Computed values

HSEsol predicts that rhombohedral Na2MgHgF6 in R3, #146 has a calculated lowest direct bandgap of 4.990 eV.
SevenNet-l3i5 (machine-learned potential) predicts that orthorhombic In3AlAs2Sb2 in Cmm2, #35 has a formation energy of -0.21 eV/atom.